DFT (PBEsol) run on TiRu [R-3m, no. 166] finished: density of states within about 0.4 eV of the Fermi energy = 0.290 states/eV per atom, Hill shear modulus = 115.4 GPa, modulus of elasticity (Hill average) = 297.5 GPa, Γ-point frequency of the computational cell's topmost phonon branch = 281.2 cm-1, ν_VRH = 0.288, speed of sound (longitudinal, polycrystalline) = 6.655 km/s
DFT (PBEsol) run on CaLa3 [Pm-3m, no. 221] finished: density of states within about 0.4 eV of the Fermi energy = 1.518 states/eV per atom, Hill shear modulus = 14.95 GPa, modulus of elasticity (Hill average) = 37.70 GPa, Γ-point frequency of the computational cell's topmost phonon branch = 158.8 cm-1, mixing enthalpy (reference states: Ca and La, both in space group Fm-3m) = 65.07 meV per atom, ν_VRH = 0.261
DFT (PBEsol) run on TaV [Pm-3m] finished: density of states within about 0.4 eV of the Fermi energy = 1.521 states/eV per atom, Hill shear modulus = 50.98 GPa, modulus of elasticity (Hill average) = 141.0 GPa, Γ-point frequency of the computational cell's topmost phonon branch = 232.0 cm-1, mixing enthalpy (reference states: V and Ta, both in space group Im-3m) = 25.18 meV per atom, ν_VRH = 0.383
DFT (PBE) run on CsCl-type CoAl finished: density of states within about 0.4 eV of the Fermi energy = 0.426 states/eV per atom